DFT results

LaSbS2F2 (Pmn21), +1.5% biaxial strain in the (001) plane by PET-OMAD-S (machine-learned potential) => volume per atom 19 A^3/atom
BaRhNiGa2 (I-4m2, tetragonal) by rVV10 => mean density of states in a window of roughly ±0.2 eV centred on EF 0.421 states/eV per atom